Computed values

Within rev-vdW-DF2, an ordered monolayer of the thiol C6H5F9S (R-SH → RS* + ½ H2, R = 1H,1H,2H,2H-perfluorohexyl) on bare (111)-oriented iridium surface (3.14 molecules/nm², 2 per cell) (remark: not checked against measurements; a thicker slab probably binds a little more strongly) is found to have a reaction energy per molecule relative to the uncoated surface and gas-phase molecules (negative = favorable) of -2.17 eV and an area-normalised energy of reaction between the uncoated substrate and the vapour (negative when exothermic) of -6.8 eV/nm².
Within RPBE//rev-vdW-DF2, CHCNH(ads) → CHCN(ads) + H(ads) on Al/Cu-terminated η2-CuAl(001) in the b < c < a axis setting (remark: not checked against measurements) is found to have an energy of reaction with all species adsorbed separately of -0.33 eV.
Within rev-vdW-DF2 + harmonic transition-state theory, outward diffusion of H at the Sc-terminated ScSi(010) surface (axes c < a < b, the most weakly bound atom of an adsorbed layer of 10.3 H atoms/nm² (6 per cell), with the others left on the surface, from its most stable site 2.15 to 4.3 Å deep to that up to 2.15 Å deep, no tunneling) (remark: not checked against measurements) is found to have a log₁₀[k(200 °C)/s⁻¹] of 3.8, a log₁₀[k(300 °C)/s⁻¹] of 5.4 and a log₁₀[k(400 °C)/s⁻¹] of 6.5.
A W substitutional on Ga (WGa) in wurtzite GaN [P63mc, no. 186] (charge +1, spin 1, about C3v symmetry, nucleus: N with 4 Ga at 1.94 to 1.95 Å, 4.99 Å from the atom with the most spin, mean of 3 alike) was studied in DFT-HSE06, where its l = 1 component of the spin population in the atom's PAW sphere equals 0.002 electrons.
Within RPBE on r2SCAN geometries, Be(i) diffusion in Zr [P63/mmc, no. 194] (remark: the same calculation in r2SCAN missed its lab check) is found to have a maximum saddle-point energy along the path, referenced to the guest atom on a substitutional site of 1.28 eV.
Within LAK on r2SCAN geometries, an H atom (of a hydroxyl; nearest O at 0.976 and 1.99 Å; its O has Zn at 2.07 Å (which has 4 O), Zn at 2.09 Å (4 O), Zn at 2.20 Å (4 O)) at interstitial H (charge -1; as a hydroxyl; nearest metals Zn at 2.5 Å, Zn at 2.6 Å, Zn at 2.6 Å, In at 2.7 Å and In at 2.7 Å) in indium zinc oxide (amorphous, 1 In per 2 Zn) (remark: such values missed their lab check, which had only other elements; a learned potential made the glass; it may ionize in a larger cell; metals trap two of the electrons, and in HSE06 such forms are almost never as stable as charge +1; includes a lasting rearrangement of the glass) is found to have a ²H QCC (C_Q) of 0.266 MHz and an electric field gradient asymmetry parameter of 0.02.
An O atom (bonded to 2 Hf at 2.05 to 2.59 Å and 2 Zr at 2.08 to 2.12 Å; 2.8 Å from the defect's centre; 2.9 Å into the orthorhombic Hf0.5Zr0.5O2 from the interface) at an O vacancy (charge 0; 4.5 Å into the orthorhombic Hf0.5Zr0.5O2 from the interface) in a stack of interface model of orthorhombic Hf0.5Zr0.5O2(100) on a-SiO2 was studied in PBEsol ΔSCF on HSE06 geometries (remark: atoms' shifts narrowly missed their lab check; one small model of the interface; the alloy is an ordered stand-in), where its ΔBE O 1s vs. the mean reference line in pristine orthorhombic Hf0.5Zr0.5O2 equals 0.12 eV, its initial-state term of the O 1s binding-energy shift relative to the average line in the orthorhombic Hf0.5Zr0.5O2 without the defect equals 0.10 eV and its screening part of the O 1s XPS chemical shift, measured from the mean line position within the orthorhombic Hf0.5Zr0.5O2 with the defect absent equals 0.02 eV.
Within LAK on r2SCAN geometries, an O atom (bonded to 4 Zn at 1.95 to 2.09 Å) in amorphous In-Ga-Zn-O (In:Ga:Zn = 1:3:6) (pristine structure from quench run 5) (remark: such values missed their lab check; a learned potential made the glass) is found to have a ¹⁷O NMR quadrupolar coupling parameter C_Q of 1.76 MHz.
C diffusion along the coincidence interface of Cu(111) with N-terminated wurtzite AlN(000-1) (surface cell ratio 13:9, misorientation 13.9°, ε1 = -2.2% and ε2 = -2.2% in AlN) was studied in RPBE (remark: the same calculation in r2SCAN missed its lab check; an idealized interface; the cell's two interfaces act on each other across the thin layer), where its energy of the segregated solute minus that at its most stable site in bulk Cu equals -0.56 eV.
Within r2SCAN+rVV10, the reaction OH* + H2S → SH* + H2O (surface group's replacement) on hydroxylated hexagonal La2O3(0001) at a coverage of 10.0 OH per nm² (periodic surface cell, 1.20 nm²) (remark: not checked against measurements) is found to have a reactant adsorption energy (negative if bound) of -0.48 eV.
Within r2SCAN+rVV10, a free-standing (011) slab of polar orthorhombic (Pca21) ZrO2 with 4 cation layers (P along [001], double-sided H2O adsorption (3 per face) with 1 H⁺ removed at P+ and re-adsorbed at P−, all per 38 Å² cell) (remark: not checked against measurements) is found to have a fraction of the bulk polar displacement present at the slab centre, along the bulk polar direction of 121 % and an abs. IP polar displacement, cations vs. anions, film center of 0.258 Å.
Within ωB97M-V//ωB97X-D3(BJ), the gas-phase dissociative electron attachment e⁻ + ZrPh(OMe)3 → Zr(OMe)3⁻ + Ph (remark: not checked against measurements) is found to have a thermochemical threshold at 0 K of 3.28 eV.
bulk SiGe (F-43m) in which Mg substitutes for 6.25% of the Si (N_Mg = 1.5×10²¹ cm⁻³) (ordered-alloy model without spin-orbit coupling, periodic arrangement of neutral dopant atoms, undoped bulk r2SCAN cell dimensions) was studied in TASK on r2SCAN geometries (remark: not checked against measurements; one dopant per cell can't show mixed charge states), where its free holes per dopant equals 2.
Sr,W-codoped polar orthorhombic ZrO2 (Pca2₁) with 3.12% Sr and 3.12% W on the cation sites (fully relaxed at zero stress, one Zr30SrWO64 special quasirandom structure, uniform switching path that exchanges the polar and spacer layers) was studied in DFT-PBEsol (remark: the same calculation in r2SCAN+rVV10 missed its lab check; real films switch at far lower fields), where its forward-switching intrinsic Ec, from the steepest gradient of the energy–polarization path equals 8.2 MV/cm and its intrinsic switching field from the maximum slope of the energy path, backward equals 7.7 MV/cm.
Within DFT-r2SCAN, an O vacancy holding one H in amorphous In-La oxide (In:La = 5:1) (charge +1, with H bonded to In at 1.97 Å, In at 2.12 Å, and 2.64 Å from the nearest O) (remark: a learned potential made the glass; this method's wavenumbers just missed their lab check) is found to have a highest-frequency H vibrational mode (harmonic) of 1212 cm^-1 and a H Bader charge of -0.53 e.
An O atom (bonded to 1 In and 3 Ga; 3.03 Å from the defect) at an O vacancy holding one H (charge +1; as H on metal; the missing O was bonded to 1 In and 2 Ga; nearest metals Ga at 2.1 Å, In at 2.5 Å, Ga at 2.6 Å, Ga at 3.2 Å and Ga at 3.4 Å) in amorphous In-Ga-Zn-O (In:Ga:Zn = 1:4:1) was studied in LAK on r2SCAN geometries (remark: such values missed their lab check; a learned potential made the glass), where its ¹⁷O NMR quadrupolar coupling parameter C_Q equals 2.42 MHz.